| compound | symmetry | system | theory | remark | result |
|---|---|---|---|---|---|
| tetragonal Cs2MoOCl5 | I4mm | (100) slab, 3.6 Å thin film | DFT (LDA) | - | max. atomic spin moment ms 0.788 Bohr magnetons |
| orthorhombic CsFeF4 | Pbcm | - | DFT (r2SCAN) | not the ground state; doubtful | max. atomic spin moment ms 4.148 Bohr magnetons |
| orthorhombic TiNbO4 | Pmma | neutral Vac_Nb, supercell size: 24 atoms | DFT (r2SCAN) | doubtful | max. atomic spin moment ms 0.382 Bohr magnetons |
| Li2UBr6 | C2/m | - | PBEsol+U | - | max. atomic spin moment ms 2.077 Bohr magnetons |
| RbGdO2 | R-3m | (11-20) surface, 5.3 Å film | PBEsol+SOC | - | max. atomic spin moment ms 6.723 Bohr magnetons; largest orbital moment magnitude on any atom 0.032 Bohr magnetons |
| orthorhombic SrBi2S4 | Cmcm | As_S (next to 4 Bi), 1-in-16 replacement | TM | doubtful: differences from other cells or methods may come from unequal k-meshes, smearings or other settings | max. atomic spin moment ms 0.326 Bohr magnetons |
| InCrS3 | - | freestanding sheet | DFT (PBEsol) | - | max. atomic spin moment ms 2.729 Bohr magnetons |
| orthorhombic MnBiSe2Br | Pnma | (010) slab, 8.0 Å thin film | r2SCAN+rVV10 | not the ground state | max. atomic spin moment ms 4.522 Bohr magnetons |
| rhombohedral MgMn2F6 | R-3 | - | hybrid DFT (HSE06) | - | max. atomic spin moment ms 4.408 Bohr magnetons |
| rhombohedral NaCrSe2 | R3m | (11-20) slab, 3.7 Å thin film | DFT (LDA) | - | max. atomic spin moment ms 3.331 Bohr magnetons |
| rhombohedral Ba8V7O22 | R-3m | - | DFT (r2SCAN) | - | max. atomic spin moment ms 1.766 Bohr magnetons |
| rhombohedral K3WO3F3 | R3 | Cl_O, 1-in-9 replacement | DFT (PBEsol) | doubtful: the result may have an error that comes from the set-up or the analysis | max. atomic spin moment ms 0.404 Bohr magnetons |
| monoclinic CuRuBr6 | C2/m | - | rVV10 | - | max. atomic spin moment ms 1.208 Bohr magnetons |
| triclinic Ba2LaRuO6 | P-1 | Y_Ba, 1-in-6 replacement | DFT (r2SCAN) | not the ground state; doubtful: differences from other cells or methods may come from unequal k-meshes, smearings or other settings | max. atomic spin moment ms 1.714 Bohr magnetons |
| cubic SrLaCoH6 | F-43m | - | r2SCAN+SOC | doubtful | max. atomic spin moment ms 1.371 Bohr magnetons |
| tetragonal Na2Fe2OSe2 | I4/mmm | (100) slab, 8.0 Å thin film | HSE12s | - | max. atomic spin moment ms 3.554 Bohr magnetons |